DFT results

Within GGA-PBEsol, the band of the umbrella of CH3 bonded to C (one mode per cell) at the reacting site after the step O-H* + ZnEt2 → O-ZnEt* + C2H6 on hydroxylated monoclinic HfO2(-111), with 2.3 terminal OH and 2.3 bridging OH per nm² (1.3 nm² cell) (remark: not checked against measurements; the product may have lower forms) is found to have an infrared intensity (per cell, field normal to the surface) of 0.6 km/mol. Within GGA-PBEsol, the band of the O-H stretch of OH bonded to Hf (the highest in wavenumber of 3 such; one mode per cell) at the reacting site before the step Hf-O-H* + HfCl4 → Hf-O-HfCl3* + HCl (earlier: HfCl4 binds at O-H and loses Cl as HCl, then H2O replaces the grafted group's Cl with OH, releasing HCl (three times)) on α-cristobalite SiO2(101) with 4.9 single silanols per nm² (1.6 nm² cell) (remark: not checked against measurements) is found to have an infrared intensity (per cell, field normal to the surface) of 110 km/mol. The band of the antisymmetric Si-Cl stretch of Cl bonded to Si (one mode per cell) at the reacting site after the step SiH2Cl2(g) → SiHCl2* + H* (at the two atoms of one dimer (bare Si and bare C)) on bare Si(001)-2×1 (2.4 nm² cell) was studied in GGA-PBEsol (remark: not checked against measurements; the product may have lower forms; rough, from few k-points), where its infrared intensity (per cell, summed over both in-plane directions) equals 120 km/mol. The band of the umbrella of CH3 bonded to C (mixed with the wag of CH2 bonded to C and N; 6 modes per cell) at the reacting site after the step Hf(NEtMe)4 → Hf(NEtMe)3* + NEtMe* on bare (0001)-oriented β-Si3N4 surface (1.5 nm² cell) was studied in rev-vdW-DF2 (remark: not checked against measurements; the product may have lower forms), where its infrared intensity (per cell, field normal to the surface) equals 25 km/mol.